Computed values

## the gas-phase ion-pair formation e⁻ + SiF(OMe)3 → Si(OMe)3⁺ + F⁻ + e⁻
PBE0-D3(BJ)//ωB97X-D3(BJ) results
remark: not checked against measurements
thermochemical threshold Eth(0 K): 9.74 eV

## ion-pair production in the gas phase (e + HfCl4(NH3) → NH3⁺ + HfCl4⁻ + e)
PBE0-D3(BJ)//ωB97X-D3(BJ) results
remark: not checked against measurements
thermochemical threshold Eth(0 K): 9.85 eV

## electron-induced heterolysis SiH(OH)3 → SiH(OH)2⁺ + OH⁻ in the gas phase
PBE0-D3(BJ)//ωB97X-D3(BJ) results
remark: not checked against measurements
thermochemical threshold Eth(0 K): 10.91 eV

## reaction NbO(NH2)(g) + e⁻ → NbO(g) + NH2⁺(g) + 2e⁻
CCSD(T)//ωB97X-D3(BJ) results
remark: not checked against measurements; some of this molecule's thresholds have a large triples correction
thermochemical threshold Eth(0 K): 14.75 eV